[DFT (PBEsol)] ScGaAl2N4 [Cm, no. 8]: calculated smallest direct gap = 3.248 eV
[AM05] FeCo3Pt2 [P2/m] (remark: doubtful: it includes the strain energy of another functional's geometry): formation energy = -0.05 eV/atom
[DFT (r2SCAN)] NiPd3Co4 [C222] (remark: without LO-TO splitting): highest zone-center phonon = 269 cm-1
[MACE-MPA-0 (machine-learned potential)] Pb2WO5 [C2/c, no. 15]: elastic Debye temperature = 232.9 K
[AM05] Li3NbSeTe3 [R3m, no. 160] (remark: doubtful: the gap is so narrow that the bands may be inverted): hole mass (harmonic mean over directions) = 0.256 m_e
[HISS+SOC] TaWSi2C4 [P3m1, no. 156]: density of states within about 0.2 eV of the Fermi level = 0.273 states/eV per atom
[PET-OMAD-S (machine-learned potential)] ordered Ge0.25Si0.75 [Pmmn, no. 59]: volume = 20.6 Å³/atom
[evGW0@r2SCAN] BaAg2GeSSe3 [P1, no. 1]: calculated band gap = 1.36 eV
[DFT (LDA)] Cu2MoBr6 [R-3, no. 148]: density of states within about 0.2 eV of the Fermi level = 0.491 states/eV per atom, spin polarisation near the Fermi level = 99.76 %, largest spin moment on one atom = 2.046 μB
[DFT (PBEsol)] MgCd2Te3 [P-3m1]: volume = 26.7 Å³/atom
[MACE-MPA-0 (machine-learned potential)] ZnRh2Pt [I4/mmm, no. 139]: bulk modulus = 215 GPa
[DFT (r2SCAN)] silver(I) hexafluoroantimonate [R-3, no. 148], at 3 GPa (remark: without LO-TO splitting): highest zone-center phonon = 645 cm-1